Q: What does HSE06 give for Ca3Cd2Cu2As4 [No. 164]?
A: The calculated smallest direct gap is 0.945 eV.

Q: What does HSE06 give for tin monocarbide (SnC) [No. 156] (+2.4% biaxial strain in (0001), no Poisson relaxation)?
A: The calculated smallest direct gap is 1.273 eV.

Task: estimate the revM11 result for zirconium trisulphide (ZrS3) [No. 11] (ε_[100] = -2%, uniaxial).
Answer: calculated smallest direct gap 7.131 eV
Experiment gives unstrained ZrS3 (ZrSe3 type, P21/m) a smallest direct gap of 2.57 eV (single crystal, E perpendicular to b, optical absorption).

Task: estimate the GW (G₀W₀@HSE06) result for KAlH2 [No. 63].
Answer: calculated smallest direct gap 2.665 eV